Relaxed structures from a DFT study of Bi on Si's site next to In on Si's site in Si (Fd-3m)

They can include metastable forms, forms that only their symmetry keeps from distorting, and reference structures, such as a clean host or a free molecule. Many lattices were held, and may come from another functional. Learned potentials proposed many of the starting structures, and made any amorphous part.

A supercell with the defect (1 Bi and 511 Si atoms, charge +1), relaxed in r2SCAN:
512
Lattice="21.7769 0 0 0 0 21.777 0 -21.777 0" pbc="T T T"
Si 0.681 -21.097 0.68
Si 6.125 -21.097 0.68
Si 11.569 -21.097 0.68
Si 17.015 -21.102 0.675
Si 3.403 -18.375 0.68
Si 8.847 -18.375 0.68
Si 14.292 -18.376 0.678
Si 19.737 -18.376 0.678
Si 0.686 -15.654 0.675
Si 6.125 -15.652 0.68
Si 11.567 -15.652 0.678
Si 17.015 -15.654 0.676
Si 3.403 -12.93 0.68
Si 8.841 -12.929 0.675
Si 14.289 -12.928 0.676
Si 19.737 -12.931 0.678
Si 0.681 -10.208 0.68
Si 6.124 -10.207 0.68
Si 11.567 -10.206 0.678
Si 17.012 -10.206 0.678
Si 3.403 -7.486 0.681
Si 8.846 -7.485 0.68
Si 14.289 -7.48 0.675
Si 19.735 -7.486 0.68
Si 0.681 -4.764 0.681
Si 6.125 -4.764 0.681
Si 11.569 -4.763 0.68
Si 17.013 -4.764 0.68
Si 3.403 -2.042 0.681
Si 8.847 -2.042 0.68
Si 14.291 -2.042 0.68
Si 19.736 -2.042 0.68
Si 4.764 -19.736 2.041
Si 10.207 -19.736 2.041
Si 15.65 -19.748 2.029
Si 21.097 -19.736 2.041
Si 2.043 -17.013 2.041
Si 7.485 -17.015 2.041
Si 12.927 -17.016 2.038
Si 18.376 -17.015 2.035
Si 4.764 -14.291 2.041
Si 10.195 -14.293 2.029
Si 15.652 -14.291 2.031
Si 21.109 -14.289 2.029
Si 2.043 -11.568 2.041
Si 7.485 -11.569 2.041
Si 12.929 -11.568 2.035
Si 18.378 -11.565 2.037
Si 4.764 -8.847 2.041
Si 10.207 -8.846 2.041
Si 15.654 -8.834 2.029
Si 21.097 -8.846 2.041
Si 2.042 -6.124 2.041
Si 7.486 -6.124 2.042
Si 12.93 -6.123 2.041
Si 18.375 -6.124 2.041
Si 4.764 -3.403 2.041
Si 10.208 -3.403 2.041
Si 15.652 -3.403 2.041
Si 21.097 -3.403 2.041
Si 2.042 -0.681 2.042
Si 7.486 -0.681 2.041
Si 12.929 -0.681 2.041
Si 18.375 -0.682 2.041
Si 3.403 -21.097 3.402
Si 8.846 -21.097 3.402
Si 14.291 -21.099 3.401
Si 19.737 -21.099 3.401
Si 0.683 -18.376 3.401
Si 6.124 -18.375 3.403
Si 11.568 -18.375 3.402
Si 17.019 -18.398 3.379
Si 3.403 -15.653 3.402
Si 8.844 -15.652 3.401
Si 14.293 -15.65 3.39
Si 19.759 -15.658 3.379
Si 0.683 -12.931 3.401
Si 6.124 -12.93 3.402
Si 11.545 -12.924 3.379
Si 17.012 -12.932 3.388
Si 3.403 -10.208 3.403
Si 8.844 -10.206 3.401
Si 14.285 -10.184 3.379
Si 19.736 -10.207 3.402
Si 0.681 -7.486 3.403
Si 6.124 -7.485 3.402
Si 11.567 -7.483 3.401
Si 17.012 -7.483 3.401
Si 3.403 -4.764 3.403
Si 8.847 -4.763 3.402
Si 14.291 -4.763 3.402
Si 19.735 -4.763 3.403
Si 0.681 -2.042 3.402
Si 6.125 -2.042 3.403
Si 11.569 -2.042 3.403
Si 17.014 -2.042 3.402
Si 15.639 -17.055 4.722
Si 12.888 -14.304 4.722
Si 18.417 -14.276 4.721
Si 15.667 -11.527 4.721
Si 2.043 -19.736 4.764
Si 7.485 -19.736 4.762
Si 12.927 -19.739 4.761
Si 18.376 -19.742 4.762
Si 4.764 -17.013 4.764
Si 10.204 -17.017 4.761
Si 21.103 -17.015 4.762
Si 2.043 -14.291 4.763
Si 7.484 -14.292 4.763
Si 4.764 -11.569 4.764
Si 10.202 -11.568 4.762
Si 21.101 -11.565 4.76
Si 2.043 -8.846 4.763
Si 7.485 -8.846 4.763
Si 12.929 -8.841 4.762
Si 18.378 -8.842 4.76
Si 4.764 -6.125 4.764
Si 10.207 -6.123 4.764
Si 15.653 -6.123 4.763
Si 21.097 -6.124 4.763
Si 2.042 -3.403 4.764
Si 7.486 -3.403 4.764
Si 12.93 -3.402 4.764
Si 18.374 -3.403 4.764
Si 4.764 -0.681 4.764
Si 10.207 -0.681 4.762
Si 15.652 -0.682 4.763
Si 21.097 -0.682 4.763
Si 17.163 -15.801 5.975
Si 14.142 -12.78 5.975
Si 0.686 -21.102 6.123
Si 6.124 -21.097 6.125
Si 11.567 -21.099 6.126
Si 17.015 -21.101 6.123
Si 3.403 -18.375 6.125
Si 8.844 -18.376 6.126
Si 14.293 -18.388 6.127
Si 19.759 -18.398 6.119
Si 0.685 -15.654 6.123
Si 6.124 -15.652 6.125
Si 11.555 -15.65 6.127
Si 3.403 -12.93 6.125
Si 8.842 -12.928 6.123
Si 19.75 -12.932 6.126
Si 0.683 -10.206 6.126
Si 6.124 -10.207 6.124
Si 11.545 -10.184 6.119
Si 17.012 -10.194 6.126
Si 3.403 -7.486 6.125
Si 8.841 -7.48 6.123
Si 14.289 -7.481 6.123
Si 19.737 -7.483 6.126
Si 0.681 -4.764 6.125
Si 6.124 -4.763 6.125
Si 11.569 -4.763 6.125
Si 17.013 -4.763 6.125
Si 3.403 -2.043 6.125
Si 8.847 -2.042 6.125
Si 14.291 -2.042 6.125
Si 19.736 -2.042 6.124
Si 4.764 -19.735 7.486
Si 10.195 -19.748 7.484
Si 15.652 -19.747 7.486
Si 21.109 -19.748 7.488
Si 12.887 -17.057 7.473
Si 18.416 -17.055 7.499
Si 2.043 -17.014 7.486
Si 7.484 -17.014 7.485
Si 4.764 -14.291 7.486
Si 10.196 -14.291 7.486
Bi 15.65 -14.293 7.488
Si 21.107 -14.291 7.486
Si 2.043 -11.568 7.485
Si 7.484 -11.568 7.486
Si 12.888 -11.527 7.499
Si 18.417 -11.527 7.471
Si 4.764 -8.847 7.486
Si 10.195 -8.834 7.488
Si 15.652 -8.836 7.486
Si 21.109 -8.834 7.484
Si 2.044 -6.123 7.486
Si 7.484 -6.122 7.486
Si 12.929 -6.123 7.486
Si 18.375 -6.123 7.485
Si 4.764 -3.403 7.486
Si 10.208 -3.403 7.486
Si 15.652 -3.402 7.486
Si 21.097 -3.403 7.486
Si 2.044 -0.683 7.486
Si 7.483 -0.683 7.485
Si 12.929 -0.682 7.485
Si 18.375 -0.682 7.486
Si 3.403 -21.097 8.847
Si 8.841 -21.103 8.849
Si 14.289 -21.102 8.849
Si 19.737 -21.099 8.847
Si 0.683 -18.376 8.846
Si 6.124 -18.375 8.847
Si 17.011 -18.388 8.845
Si 3.403 -15.652 8.847
Si 8.842 -15.655 8.849
Si 19.748 -15.65 8.845
Si 0.685 -12.928 8.849
Si 6.124 -12.93 8.847
Si 11.555 -12.933 8.845
Si 3.403 -10.208 8.847
Si 8.844 -10.207 8.847
Si 14.293 -10.195 8.845
Si 0.686 -7.48 8.849
Si 6.125 -7.486 8.847
Si 11.567 -7.484 8.846
Si 17.015 -7.481 8.849
Si 3.403 -4.763 8.847
Si 8.847 -4.764 8.847
Si 14.291 -4.763 8.847
Si 19.735 -4.763 8.847
Si 0.681 -2.042 8.847
Si 6.124 -2.043 8.847
Si 11.568 -2.042 8.847
Si 17.013 -2.042 8.847
Si 11.544 -18.399 8.854
Si 19.759 -10.184 8.853
Si 14.139 -15.805 8.999
Si 17.163 -12.78 8.995
Si 2.043 -19.736 10.209
Si 7.484 -19.736 10.208
Si 12.928 -19.742 10.21
Si 18.377 -19.739 10.211
Si 4.764 -17.013 10.208
Si 10.201 -17.015 10.21
Si 21.1 -17.017 10.211
Si 2.043 -14.292 10.209
Si 7.484 -14.291 10.209
Si 18.416 -14.304 10.25
Si 4.764 -11.569 10.208
Si 10.204 -11.566 10.211
Si 21.103 -11.568 10.209
Si 15.639 -11.527 10.25
Si 2.043 -8.846 10.208
Si 7.485 -8.846 10.209
Si 12.927 -8.843 10.211
Si 18.376 -8.841 10.209
Si 4.764 -6.125 10.208
Si 10.207 -6.124 10.209
Si 15.652 -6.123 10.209
Si 21.097 -6.123 10.208
Si 2.042 -3.403 10.208
Si 7.486 -3.403 10.208
Si 12.93 -3.403 10.208
Si 18.374 -3.402 10.208
Si 4.764 -0.681 10.208
Si 10.207 -0.682 10.208
Si 15.653 -0.682 10.209
Si 21.097 -0.681 10.209
Si 15.665 -17.056 10.251
Si 12.887 -14.278 10.251
Si 0.681 -21.097 11.569
Si 6.124 -21.097 11.57
Si 11.566 -21.1 11.572
Si 17.012 -21.099 11.571
Si 3.403 -18.375 11.569
Si 8.844 -18.377 11.572
Si 14.284 -18.399 11.594
Si 19.736 -18.375 11.57
Si 0.683 -15.652 11.571
Si 6.124 -15.653 11.57
Si 11.544 -15.659 11.594
Si 17.011 -15.65 11.583
Si 3.403 -12.93 11.569
Si 8.844 -12.931 11.571
Si 14.293 -12.933 11.583
Si 19.759 -12.924 11.593
Si 0.683 -10.206 11.571
Si 6.124 -10.208 11.569
Si 11.568 -10.208 11.57
Si 17.019 -10.184 11.593
Si 3.403 -7.486 11.569
Si 8.847 -7.486 11.569
Si 14.292 -7.484 11.571
Si 19.737 -7.483 11.571
Si 0.681 -4.763 11.569
Si 6.125 -4.764 11.569
Si 11.569 -4.763 11.569
Si 17.013 -4.763 11.569
Si 3.403 -2.042 11.569
Si 8.846 -2.042 11.57
Si 14.291 -2.042 11.57
Si 19.735 -2.042 11.569
Si 4.764 -19.736 12.93
Si 10.207 -19.736 12.931
Si 15.654 -19.748 12.943
Si 21.097 -19.736 12.931
Si 2.043 -17.014 12.931
Si 7.484 -17.014 12.931
Si 12.928 -17.015 12.937
Si 18.377 -17.017 12.934
Si 4.764 -14.291 12.93
Si 10.195 -14.289 12.943
Si 15.652 -14.291 12.942
Si 21.109 -14.293 12.943
Si 2.043 -11.569 12.931
Si 7.485 -11.568 12.931
Si 12.927 -11.566 12.934
Si 18.376 -11.568 12.936
Si 4.764 -8.847 12.93
Si 10.207 -8.846 12.931
Si 15.65 -8.834 12.943
Si 21.097 -8.846 12.931
Si 2.042 -6.125 12.93
Si 7.486 -6.124 12.93
Si 12.929 -6.124 12.931
Si 18.374 -6.123 12.931
Si 4.764 -3.403 12.93
Si 10.208 -3.403 12.93
Si 15.652 -3.403 12.93
Si 21.097 -3.403 12.93
Si 2.042 -0.681 12.93
Si 7.486 -0.681 12.93
Si 12.93 -0.682 12.931
Si 18.376 -0.681 12.931
Si 3.403 -21.097 14.291
Si 8.846 -21.098 14.292
Si 14.289 -21.103 14.297
Si 19.736 -21.097 14.292
Si 0.681 -18.375 14.291
Si 6.124 -18.375 14.292
Si 11.566 -18.377 14.294
Si 17.012 -18.376 14.294
Si 3.403 -15.652 14.291
Si 8.841 -15.654 14.297
Si 14.289 -15.655 14.296
Si 19.737 -15.652 14.294
Si 0.686 -12.929 14.297
Si 6.124 -12.93 14.291
Si 11.567 -12.931 14.294
Si 17.015 -12.928 14.296
Si 3.403 -10.208 14.291
Si 8.846 -10.208 14.292
Si 14.291 -10.206 14.294
Si 19.737 -10.206 14.294
Si 0.681 -7.485 14.292
Si 6.125 -7.486 14.291
Si 11.569 -7.486 14.291
Si 17.015 -7.48 14.297
Si 3.403 -4.764 14.291
Si 8.847 -4.764 14.291
Si 14.291 -4.764 14.291
Si 19.736 -4.763 14.291
Si 0.681 -2.042 14.291
Si 6.124 -2.042 14.291
Si 11.568 -2.042 14.292
Si 17.013 -2.042 14.291
Si 2.042 -19.736 15.652
Si 7.486 -19.735 15.652
Si 12.93 -19.736 15.654
Si 18.376 -19.736 15.653
Si 4.764 -17.013 15.652
Si 10.207 -17.014 15.654
Si 15.653 -17.014 15.654
Si 21.097 -17.015 15.653
Si 2.044 -14.291 15.654
Si 7.483 -14.291 15.655
Si 12.929 -14.291 15.654
Si 18.375 -14.292 15.654
Si 4.764 -11.569 15.652
Si 10.207 -11.568 15.653
Si 15.652 -11.568 15.654
Si 21.097 -11.569 15.653
Si 2.042 -8.847 15.652
Si 7.486 -8.846 15.652
Si 12.929 -8.846 15.653
Si 18.375 -8.846 15.653
Si 4.764 -6.125 15.652
Si 10.208 -6.124 15.652
Si 15.652 -6.122 15.654
Si 21.096 -6.124 15.652
Si 2.042 -3.403 15.652
Si 7.486 -3.403 15.652
Si 12.93 -3.403 15.652
Si 18.374 -3.403 15.652
Si 4.764 -0.681 15.652
Si 10.208 -0.681 15.652
Si 15.652 -0.683 15.654
Si 21.097 -0.681 15.652
Si 0.681 -21.097 17.013
Si 6.124 -21.097 17.014
Si 11.568 -21.097 17.014
Si 17.013 -21.097 17.014
Si 3.403 -18.374 17.013
Si 8.846 -18.375 17.014
Si 14.291 -18.375 17.014
Si 19.735 -18.375 17.014
Si 0.681 -15.652 17.013
Si 6.124 -15.652 17.014
Si 11.568 -15.653 17.014
Si 17.013 -15.652 17.014
Si 3.403 -12.93 17.014
Si 8.847 -12.93 17.014
Si 14.291 -12.93 17.014
Si 19.736 -12.93 17.014
Si 0.681 -10.207 17.014
Si 6.125 -10.208 17.013
Si 11.569 -10.208 17.014
Si 17.014 -10.207 17.014
Si 3.403 -7.486 17.013
Si 8.847 -7.486 17.013
Si 14.291 -7.486 17.013
Si 19.736 -7.485 17.014
Si 0.681 -4.764 17.013
Si 6.125 -4.764 17.013
Si 11.569 -4.764 17.013
Si 17.013 -4.763 17.014
Si 3.403 -2.042 17.013
Si 8.847 -2.042 17.014
Si 14.291 -2.043 17.014
Si 19.735 -2.042 17.013
Si 4.764 -19.735 18.374
Si 10.208 -19.736 18.374
Si 15.652 -19.735 18.374
Si 21.097 -19.736 18.374
Si 2.042 -17.013 18.374
Si 7.486 -17.013 18.374
Si 12.93 -17.013 18.374
Si 18.374 -17.013 18.374
Si 4.764 -14.291 18.374
Si 10.208 -14.291 18.374
Si 15.652 -14.291 18.374
Si 21.097 -14.291 18.374
Si 2.042 -11.569 18.374
Si 7.486 -11.569 18.374
Si 12.93 -11.569 18.374
Si 18.374 -11.569 18.374
Si 4.764 -8.847 18.374
Si 10.208 -8.847 18.374
Si 15.652 -8.847 18.374
Si 21.097 -8.847 18.374
Si 2.042 -6.125 18.374
Si 7.486 -6.125 18.374
Si 12.93 -6.125 18.374
Si 18.374 -6.125 18.374
Si 4.764 -3.403 18.374
Si 10.208 -3.403 18.374
Si 15.652 -3.403 18.374
Si 21.096 -3.403 18.374
Si 2.042 -0.681 18.374
Si 7.486 -0.681 18.374
Si 12.93 -0.681 18.374
Si 18.374 -0.681 18.374
Si 3.403 -21.097 19.735
Si 8.847 -21.097 19.735
Si 14.291 -21.097 19.735
Si 19.736 -21.097 19.735
Si 0.681 -18.375 19.735
Si 6.125 -18.374 19.735
Si 11.569 -18.375 19.735
Si 17.013 -18.375 19.735
Si 3.403 -15.652 19.735
Si 8.847 -15.652 19.735
Si 14.291 -15.652 19.735
Si 19.735 -15.653 19.735
Si 0.681 -12.93 19.735
Si 6.124 -12.93 19.735
Si 11.569 -12.93 19.735
Si 17.013 -12.93 19.735
Si 3.403 -10.208 19.735
Si 8.847 -10.208 19.735
Si 14.291 -10.208 19.735
Si 19.735 -10.208 19.735
Si 0.681 -7.486 19.735
Si 6.125 -7.486 19.735
Si 11.569 -7.486 19.735
Si 17.013 -7.486 19.735
Si 3.403 -4.764 19.735
Si 8.847 -4.764 19.735
Si 14.291 -4.763 19.735
Si 19.735 -4.764 19.735
Si 0.681 -2.042 19.735
Si 6.125 -2.042 19.735
Si 11.569 -2.042 19.735
Si 17.013 -2.043 19.735
Si 2.042 -19.735 21.096
Si 7.486 -19.736 21.096
Si 12.929 -19.736 21.096
Si 18.374 -19.736 21.095
Si 4.764 -17.013 21.096
Si 10.207 -17.014 21.096
Si 15.652 -17.014 21.095
Si 21.097 -17.013 21.095
Si 2.044 -14.291 21.094
Si 7.484 -14.291 21.094
Si 12.929 -14.292 21.095
Si 18.375 -14.291 21.095
Si 4.764 -11.569 21.096
Si 10.207 -11.569 21.095
Si 15.653 -11.568 21.095
Si 21.097 -11.568 21.095
Si 2.042 -8.847 21.096
Si 7.486 -8.847 21.096
Si 12.93 -8.846 21.095
Si 18.375 -8.846 21.095
Si 4.764 -6.125 21.096
Si 10.208 -6.125 21.096
Si 15.652 -6.123 21.094
Si 21.097 -6.124 21.096
Si 2.042 -3.403 21.096
Si 7.486 -3.403 21.096
Si 12.93 -3.403 21.096
Si 18.374 -3.403 21.096
Si 4.764 -0.681 21.096
Si 10.208 -0.681 21.096
Si 15.652 -0.683 21.094
Si 21.096 -0.681 21.096
